## Al2O3(0001) (α phase, clean surface), surface Al atom (bonded to 5 O; 1.5 Å below the adsorbate-free surface's top heavy atom) beside reacted SiHMe3 (split into C2H7Si (on Al and O) and CH3 (on Al)), 0.73 nm⁻² coverage
HSE06 ΔSCF on r2SCAN+rVV10 geometries results
remark: its lab check passed, but had no case like this; other products may be lower
Al 2p3/2 BE shift from the substrate signal: 0.29 eV